DFT results

PBEsol run on AgCd2GaSeS3 [Cm] finished: longitudinal acoustic velocity (polycrystalline average) = 4.161 km/s, shear sound speed (polycrystalline) = 1.924 km/s, Debye temperature from elastic constants = 224.9 K
PBEsol run on Ba4Tl3InBi4 intermetallic [Cm] finished: lowest optical phonon frequency at Γ (imaginary shown as negative) = 33.00 1/cm